First-principles data

formula	symmetry	method	remark	result
ScTiCu4	P4/mmm, No. 123	r²SCAN	-	ω_p 3.14 eV; r.m.s. Fermi speed 4.68 ×10⁵ m/s; ρ_0λ product 24.4 ×10⁻¹⁶ Ω m²; minimum plasma energy ħω_p 1.41 eV; ω_p,max 3.71 eV; ρλ product along the best axis 17.7 ×10⁻¹⁶ Ω m²
NbNiPd2	Pmmn	r²SCAN	metallic, and in good metals electrons carry most of the heat	bulk modulus divided by modulus of rigidity 2.99; longitudinal speed of sound 5.42 km s⁻¹; transverse acoustic velocity 2.61 km s⁻¹; average speed of sound 2.93 km s⁻¹; Debye temperature (Θ_D) 360 K; minimum lattice thermal conductivity κ_min 1.0 W/(m K)
YbBeF4	P2_1/c, No. 14	r²SCAN	-	stiffness matrix element C44 35.8 GPa; stiffness matrix element C55 26.0 GPa; stiffness matrix element C66 25.5 GPa; stiffness matrix element C15 1.4 GPa; stiffness matrix element C25 -8.8 GPa; stiffness matrix element C35 -7.9 GPa
TiAuGaAl	Pmmm, No. 47	r²SCAN	-	reflectance at 450 nm 46 %; reflectance at 550 nm 47 %; reflectance at 633 nm 50 %; reflectance at 650 nm 51 %